Calculated properties

DFT-HSE06 gives Hf5ZrO6 (P-6, hexagonal) a formation energy per atom of -2.68 eV/atom. DFT-HSE06 gives MgAl2Se4 (Cccm, orthorhombic) (remark: without LO-TO splitting) a highest optical phonon frequency at Γ of 438 cm-1. DFT-HSE06 predicts that Ta4AuC2As (P-6m2, hexagonal) has a formation energy per atom of -0.63 eV/atom. PET-OMAD-S (machine-learned potential) predicts that Zn2Sn2Bi3As (C2, monoclinic) has a formation energy per atom of 0.05 eV/atom. PET-OMAD-S+D3(BJ) (machine-learned potential) predicts that ordered Sc0.5In0.25Ga0.25N (P2/m, monoclinic) ((001) plane strained biaxially by +0.8%) has a volume of 11.0 A^3/atom. DFT-HSE06 gives Sc2NiAl (P4/mmm, tetragonal) (with the lattice vectors of Sc2NiIn) a minimum optical phonon frequency ω_min at the Γ point (imaginary modes negative) of 123.0 cm-1. DFT-r2SCAN predicts that Hf3Ru2Cu (P4/mmm) has a cell parameter a of 3.212 Å, a cell parameter along the c axis of 9.790 Å, a density of 13.17 g/cm^3 and an average nearest-neighbor distance ⟨d_NN⟩ of 2.792 Å. DFT-PBEsol gives Sn3SiGe3C3 (Cm, monoclinic) (remark: doubtful: the cell and its end members may not have kept one structure) an E_mix (ref. Sn3Si4C3 and Sn3Ge4C3, both Cm) of 57.13 meV atom⁻¹. DFT-r2SCAN predicts that BaSe3 (P-42_1m, tetragonal) (+1.2% strain applied along the [100] axis) (remark: without LO-TO splitting) has a highest optical phonon frequency at Γ of 254 cm-1. DFT-PBEsol predicts that Cs2K2OI2 (I4/mmm) has a calculated energy gap of 1.59 eV. r²SCAN+D3(BJ) gives ZrS2 (R-3m) (+2% biaxial strain in the (0001) plane) a perpendicular strain ε_⊥ along the (0001) normal of -1.087 %. DFT-r2SCAN gives Ag2GeTe3 (Imm2) a formation energy per atom of -0.09 eV/atom.